methylated amorphous SiO2 (a model of SiOCH), with 2.8 Si-CH3 and 1.4 OH per nm², reaction O-[C3H9Si]* + Ru(EtCp)2 → O-Ru(EtCp)* + [C3H9Si]EtCp (Ru(EtCp)2 = bis(ethylcyclopentadienyl)ruthenium) at a full inhibitor layer of (diethylamino)trimethylsilane (bound by SiMe3(NEt2) + H* → SiC3H9* + C4H11N; 0.7 per nm²), 1.45 nm² cell, gas at 10 Pa by transition-state theory on r2SCAN+rVV10 (remark: not checked against measurements; from a constrained structure, not a true saddle; one patch of a glass that a learned potential made; the final products' energy is unknown; the slab may have a lower form; with estimated vibrations) => log10 of the site-normalised net rate (s⁻¹) at 150 °C, parallel reactions not considered -44.4, log10 of the site-normalised net rate (s⁻¹) at 250 °C, parallel reactions not considered -36.2, log10 of the site-normalised net rate (s⁻¹) at 350 °C, parallel reactions not considered -30.5